At the r2SCAN level, a neutral La monovacancy (VLa) (next to 3 Pt) in La8IrPt5 (I-4) (28-atom cell) shows a density of states within about 0.4 eV of the Fermi energy of 0.736 states/eV per atom.
At the r2SCAN level, CuGe3As4 (Pmn2_1) shows a density of states within about 0.4 eV of the Fermi energy of 0.246 states/eV per atom.
According to HSE06, a neutral Nb antisite on the Ir site (NbIr) (next to 11 Ir and 1 Nb) in NbIr8 (I4/mmm) (27-atom cell) has a density of states within about 0.4 eV of the Fermi energy of 0.691 states/eV per atom.
According to PBEsol+SOC, CoAg (P-3m1) has a density of states within about 0.4 eV of the Fermi energy of 0.955 states/eV per atom, a largest single-site spin moment (m_max) of 1.797 μ_B and a maximum absolute m_orb over all atomic sites of 0.109 μ_B.
At the PBEsol level, a neutral O vacancy (3-fold site) in Li2NiCuO4 (P2/m) (32-atom cell) shows a density of states within about 0.4 eV of the Fermi energy of 0.251 states/eV per atom, a spin polarisation in the vicinity of the Fermi level of -12.33 % and a largest single-site spin moment (m_max) of 0.588 μ_B.
According to HISS, a Cu substitutional on Ir (CuIr) in Mo2Ir3Rh3 (P-6m2) (1 in 9) has a density of states within about 0.4 eV of the Fermi energy of 0.539 states/eV per atom.
At the r2SCAN level, a Li substitutional on Ge (LiGe) in Ti5Ge3 (P6_3/mcm) (16.7% Li) shows a density of states within about 0.4 eV of the Fermi energy of 0.814 states/eV per atom.
According to PBEsol+SOC, Fe2Ir2Rh2Pt3 (Cm) (remark: not the ground state) has a density of states within about 0.4 eV of the Fermi energy of 1.158 states/eV per atom, a largest single-site spin moment (m_max) of 2.760 μ_B and a maximum absolute m_orb over all atomic sites of 0.096 μ_B.
At the HSE06 level, a neutral Cu monovacancy (VCu) in CaCu4In (F-43m) (24-atom cell) shows a density of states within about 0.4 eV of the Fermi energy of 0.323 states/eV per atom.
According to r2SCAN, SrCa2Au (Pnma) has a density of states within about 0.4 eV of the Fermi energy of 0.877 states/eV per atom.
According to HSE06, a K substitutional on Cs (KCs) in CsAgCl3 (I4/mmm) (1 in 6) has a density of states within about 0.4 eV of the Fermi energy of 0.062 states/eV per atom.
According to r2SCAN, a neutral Hf monovacancy (VHf) in HfZrCSb (P-3m1) (32-atom cell) has a density of states within about 0.4 eV of the Fermi energy of 0.452 states/eV per atom.